Calculated properties

thermal ALD of TiSi2 on Si-terminated C49-TiSi2(021) (axes a < c < b) from TiBr4, then Si2H6 (doses: 10 Pa for 2 s then 100 Pa for 10 s, with 5 s purges) was studied in a mean-field microkinetic model on RPBE//rev-vdW-DF2 (worse than guessing on published processes) (remark: this model missed its lab check; some by-products' volatility is assumed; no growth of TiSi2; that may be false, as this functional puts deposition too far uphill; not yet steady), where its net Si growth per cycle (300 °C) equals 0.0071 atoms/nm², its net Ti growth per cycle (300 °C) equals 0.00 atoms/nm², its net Si growth per cycle (400 °C) equals 0.00 atoms/nm² and its net Ti growth per cycle (400 °C) equals 0.00 atoms/nm².